r²SCAN gives Zr (P63/mmc) a cell length a of 3.246 Å and a unit-cell edge length c of 5.153 Å.
r2SCAN+rVV10 gives layered hexagonal phase of AlN containing calcium at 8.33% and titanium at 8.33% of the cation sites, constrained to stay flat (lattice-matched in plane to wurtzite (0001), biaxially strained by -2%, one SQS supercell (Al40Ca4Ti4N48)) (remark: not checked against measurements) a cell length a of 3.116 Å and a unit-cell edge c of 4.594 Å.
LDA predicts that layered hexagonal (held flat) AlN with Y on 8.33% of the cation sites, with the dopants filling adjacent basal planes in turn (stress-free, Al44Y4N48 cell) (remark: not checked against measurements) has a cell length a of 3.344 Å and a unit-cell edge c of 4.185 Å.
GGA-PBEsol gives rock salt Zn0.67Mg0.33O with Be on 4.17% of the cation sites (stress-free, one quasi-random Zn30Mg16Be2O48 cell) (remark: not checked against measurements) a cell length a of 4.243 Å.
LDA predicts that zinc blende AlN with Be on 4.17% of the cation sites and Zr on 4.17% of the cation sites (stress-free, one quasi-random Al44Be2Zr2N48 cell) (remark: not checked against measurements) has a cell length a of 4.354 Å.
GGA-PBEsol predicts that Pca2₁ Hf0.5Zr0.5O2 with 6.25% Al on cation sites and 3.12% Cl on anion sites (zero external stress, random alloy modelled by one Hf15Zr15Al2O62Cl2 SQS) (remark: not checked against measurements) has a cell length a of 5.297 Å, a b lattice parameter of 5.038 Å and a unit-cell edge c of 5.072 Å.
GGA-PBEsol gives InAs (F-43m) (at a fixed hydrostatic pressure of −2 GPa) a cell length a of 6.167 Å. Experimentally, InAs (F-43m) at ambient pressure has a = 6.058 Å (298 K).
GGA-PBEsol predicts that sphalerite-structure GaN:(Mg,W) with 6.25 at.% Mg and 2.08 at.% W relative to all cations (zero external stress, random alloy modelled by one Ga44Mg3WN48 SQS) (remark: not checked against measurements) has a cell length a of 4.518 Å.
GGA-PBEsol gives ZB Zn0.67Mg0.33O containing silicon dopants on 4.17% of cation sites and compensating cation vacancies at a site fraction of 4.17% (zero external stress, random alloy modelled by one Zn28Mg16Si2O48 SQS) (remark: not checked against measurements) a cell length a of 4.552 Å.
GGA-PBEsol predicts that ZrO2 (polar orthorhombic Pca2₁) doped with Eu on 12.5% of the cation sublattice and charge-balanced by vacancies on 3.12% of O sites (zero external stress, random alloy modelled by one Zr28Eu4O62 SQS) (remark: not checked against measurements; a more distorted form of the stress-free polar phase is lower) has a cell length a of 5.282 Å, a b lattice parameter of 5.101 Å and a unit-cell edge c of 5.157 Å.
r2SCAN+rVV10 predicts that Pca2_1 ZrO2 with 12.5 cat.% Al clustered on adjacent cation sites and compensating V_O on 3.12% of O sites (Zr28Al4O62 periodic cell, no epitaxial constraint, relaxed lattice) (remark: not checked against measurements) has a cell length a of 5.242 Å, a b lattice parameter of 5.011 Å and a unit-cell edge c of 5.048 Å.
GGA-PBEsol gives perovskite-phase BaTiO3 with Y occupying 2 of the Ba sites and Al occupying 2 of the Ti sites in 8 formula units (solid solution modeled by a single SQS, zero applied stress, Cm space group, a ≤ b ≤ c in pseudocubic notation) (remark: not checked against measurements; its symmetry isn't settled) an a-axis length of 3.896 Å, a b-axis lattice constant of 3.896 Å, a cell parameter along the c axis of 3.992 Å, a V per formula unit of 60.60 Å3, an average M–X–M angle between connected octahedra of 171.8 degrees and a maximum deviation from 90° of the angles between lattice vectors of 0.3 degrees.
r2SCAN+rVV10 gives sphalerite-structure AlN:(Mg,Ge) with 8.33 at.% Mg and 8.33 at.% Ge relative to all cations (zero external stress, random alloy modelled by one Al40Mg4Ge4N48 SQS) (remark: not checked against measurements) a cell length a of 4.395 Å.
r2SCAN+rVV10 gives layered hexagonal phase of AlN containing indium at 12.5% and gadolinium at 12.5% of the cation sites, constrained to stay flat (zero external stress, random alloy modelled by one Al36In6Gd6N48 SQS) (remark: not checked against measurements) a cell length a of 3.433 Å and a unit-cell edge c of 4.447 Å.
LDA predicts that anatase TiO2 with 1 In for Ti and 1 interstitial H in 16 formula units (lowest arrangement found, stress-free, space group Pm, the ideal anatase cell's axes a ≤ b) (remark: not checked against measurements) has an a-axis length of 3.745 Å, a b-axis lattice constant of 3.778 Å, a cell parameter along the c axis of 9.570 Å, a V per formula unit of 33.85 Å3 and a maximum deviation from 90° of the angles between lattice vectors of 0.2 degrees.
r2SCAN+rVV10 gives rutile TiO2 with 2 Al for Ti and 1 O vacancy in 8 formula units (lowest arrangement found, (110) film strained 50% of the way to the lattice of IrO2, space group Cm, the ideal rutile cell's axes a ≤ b) (remark: not checked against measurements; the film keeps a shear from its dopants' order) an a-axis length of 4.491 Å, a b-axis lattice constant of 4.491 Å and a cell parameter along the c axis of 3.058 Å.
LDA predicts that sphalerite-structure GaN:(Mg,Ta) with 4.17 at.% Mg and 2.08 at.% Ta relative to all cations (zero external stress, random alloy modelled by one Ga45Mg2TaN48 SQS) (remark: not checked against measurements) has a cell length a of 4.473 Å.
r2SCAN+rVV10 predicts that sphalerite-structure Al0.67Sc0.33N:(Zn,Hf) with 2.08 at.% Zn and 2.08 at.% Hf relative to all cations (zero external stress, random alloy modelled by one Al30Sc16HfZnN48 SQS) (remark: not checked against measurements) has a cell length a of 4.547 Å.
GGA-PBEsol predicts that ZnO with 12.5% cation-site Ga doping compensated by 6.25% cation-site vacancies in the layered-hexagonal (h-BN-type) phase, layers held planar (zero external stress, random alloy modelled by one Zn39Ga6O48 SQS) has a cell length a of 3.399 Å and a unit-cell edge c of 4.462 Å.
r2SCAN+rVV10 predicts that rock salt Al0.67Sc0.33N with P on 4.17% of the anion sites (stress-free, one quasi-random Al32Sc16P2N46 cell) (remark: not checked against measurements) has a cell length a of 4.265 Å.
LDA gives layered hexagonal phase of Al0.75Sc0.25N containing magnesium at 4.17% and zirconium at 4.17% of the cation sites, constrained to stay flat (zero external stress, random alloy modelled by one Al32Sc12Zr2Mg2N48 SQS) (remark: not checked against measurements) a cell length a of 3.406 Å and a unit-cell edge c of 4.239 Å.
r²SCAN gives layered hexagonal phase of GaN containing magnesium at 8.33% and tin at 8.33% of the cation sites, constrained to stay flat (zero external stress, random alloy modelled by one Ga40Mg4Sn4N48 SQS) (remark: not checked against measurements) a cell length a of 3.354 Å and a unit-cell edge c of 4.723 Å.
r2SCAN+rVV10 gives sphalerite-structure Al0.67Sc0.33N:(Zn,Si) with 2.08 at.% Zn and 2.08 at.% Si relative to all cations (zero external stress, random alloy modelled by one Al30Sc16SiZnN48 SQS) (remark: not checked against measurements) a cell length a of 4.530 Å.
GGA-PBEsol predicts that perovskite-phase SrTiO3 with Ca occupying 1 of the Sr sites and Hf occupying 1 of the Ti sites in 8 formula units (single stress-free SQS cell, P1, axes apc ≤ bpc ≤ cpc) (remark: not checked against measurements) has an a-axis length of 3.907 Å, a b-axis lattice constant of 3.909 Å, a cell parameter along the c axis of 3.913 Å and a V per formula unit of 59.78 Å3.
GGA-PBEsol predicts that B1-phase Al0.67Sc0.33N with Zn occupying 8.33% and Ti occupying 8.33% of cation sites (zero external stress, random alloy modelled by one Al24Sc16Ti4Zn4N48 SQS) (remark: not checked against measurements) has a cell length a of 4.245 Å.
GGA-PBEsol gives sphalerite-structure GaN:(Li,Ti) with 12.5 at.% Li and 25 at.% Ti relative to all cations (zero external stress, random alloy modelled by one Ga30Ti12Li6N48 SQS) (remark: not checked against measurements) a cell length a of 4.525 Å.
GGA-PBEsol predicts that layered hexagonal phase of GaN containing beryllium at 12.5% and hafnium at 12.5% of the cation sites, constrained to stay flat (zero external stress, random alloy modelled by one Ga36Be6Hf6N48 SQS) (remark: not checked against measurements) has a cell length a of 3.311 Å and a unit-cell edge c of 4.724 Å.
LDA gives Al0.67Sc0.33N in the zinc blende structure with hafnium occupying 4.17% of the cation sites and carbon 4.17% of the anion sites (zero external stress, random alloy modelled by one Al30Sc16Hf2C2N46 SQS) (remark: not checked against measurements) a cell length a of 4.527 Å.
r2SCAN+rVV10 gives polar orthorhombic (Pca21) HfO2 with Sr on 6.25% of the cation sites and Ta on 12.5% of the cation sites (stress-free, one quasi-random Hf26Ta4Sr2O64 cell) (remark: not checked against measurements) a cell length a of 5.247 Å, a b lattice parameter of 5.032 Å and a unit-cell edge c of 5.088 Å.
HSE06 predicts that Pca2₁ HfO2 with Y on 3.12% and P on 3.12% of the cation sites (zero external stress, random alloy modelled by one Hf30YPO64 SQS) (remark: not checked against measurements) has a cell length a of 5.263 Å, a b lattice parameter of 5.043 Å and a unit-cell edge c of 5.083 Å.
LDA gives ZB Zn0.67Mg0.33O containing aluminum dopants on 12.5% of cation sites and compensating cation vacancies at a site fraction of 6.25% (zero external stress, random alloy modelled by one Zn23Mg16Al6O48 SQS) (remark: not checked against measurements) a cell length a of 4.472 Å.
LDA gives anatase TiO2 with 1 Nd for Ti and 1 interstitial H in 16 formula units (lowest arrangement found, stress-free, space group Pm, the ideal anatase cell's axes a ≤ b) (remark: not checked against measurements) an a-axis length of 3.737 Å, a b-axis lattice constant of 3.760 Å, a cell parameter along the c axis of 9.851 Å, a V per formula unit of 34.60 Å3 and a maximum deviation from 90° of the angles between lattice vectors of 0.6 degrees.